First-principles data

Task: estimate the GGA-PBEsol result for the (100) surface of Ca2MgSe3 (space group Immm) (6.1 Å film).
Answer: surface energy 0.95 J/m2

Q: What does HSE06 give for an In<sub>2</sub>Zn<sub>2</sub>Mg<sub>2</sub>Sr(11-20) slab (space group R-3m) (slab thickness = 11.5 Å) (remark: doubtful: it includes the strain energy of another functional's geometry)?
A: The surface energy is 0.76 J/m2.

Task: estimate the LDA result for the (010) surface of HfZr3NbN5 (space group Imm2) (6.8 Å film) (remark: doubtful: it includes the strain energy of another functional's geometry).
Answer: surface energy 1.83 J/m2

Q: What does PET-MAD-S 1.6 (machine-learned potential) give for the (110) surface of Pt5In2 (space group Cccm) (11.9 Å film)?
A: The surface energy is 1.26 J/m2.

Task: estimate the HISS result for an AlTa(11-20) slab (space group P6<sub>3</sub>/mmc) (slab thickness = 8.7 Å) (remark: doubtful: it includes the strain energy of another functional's geometry).
Answer: surface energy 2.49 J/m2

Q: What does HISS give for a PbClBr(001) slab (space group Pnma) (slab thickness = 13.7 Å) (remark: doubtful: it includes the strain energy of another functional's geometry)?
A: The surface energy is 0.12 J/m2.

Task: estimate the GGA-PBEsol result for a GeSi<sub>6</sub>C(11-20) slab (space group R3m) (slab thickness = 5.5 Å).
Answer: surface energy 1.15 J/m2

Q: What does GGA-PBEsol give for a GaCuRhTa(110) slab (space group F-43m) (slab thickness = 6.5 Å)?
A: The surface energy is 2.03 J/m2.

Task: estimate the HSEsol result for the (001) surface of V2Al3 (space group P4132) (6.6 Å film) (remark: doubtful: it includes the strain energy of another functional's geometry).
Answer: surface energy 1.94 J/m2

Task: estimate the r2SCAN+SOC result for an AgPt<sub>2</sub>(10-10) slab (space group P-3m1) (slab thickness = 11.9 Å) (remark: doubtful: it includes the strain energy of another functional's geometry).
Answer: surface energy 1.64 J/m2

Q: What does optPBE-vdW give for the (10-10) surface of ZrAgAl (space group P-62m) (5.9 Å film) (remark: doubtful: it includes the strain energy of another functional's geometry)?
A: The surface energy is 1.79 J/m2.

Task: estimate the r²SCAN result for a Ni<sub>2</sub>Co<sub>2</sub>Ru(100) slab (space group C2/m) (slab thickness = 10.8 Å).
Answer: surface energy 2.50 J/m2

Task: estimate the HSE06 result for the (11-20) surface of Pd2NiGe4 (space group R-3m) (3.9 Å film) (remark: doubtful: it includes the strain energy of another functional's geometry).
Answer: surface energy 0.97 J/m2

Q: What does PET-OMAD-S (machine-learned potential) give for the (101) surface of Y5PtZn4 (space group P4/mmm) (6.9 Å film)?
A: The surface energy is 1.18 J/m2.

Q: What does MACE-MPA-0 (machine-learned potential) give for a SnTi<sub>2</sub>(001) slab (space group I4/mmm) (slab thickness = 4.5 Å)?
A: The surface energy is 2.19 J/m2.

Q: What does AM05 give for a Sn<sub>2</sub>CuPdLa(010) slab (space group P2<sub>1</sub>/m) (slab thickness = 13.4 Å) (remark: doubtful: it includes the strain energy of another functional's geometry)?
A: The surface energy is 1.15 J/m2.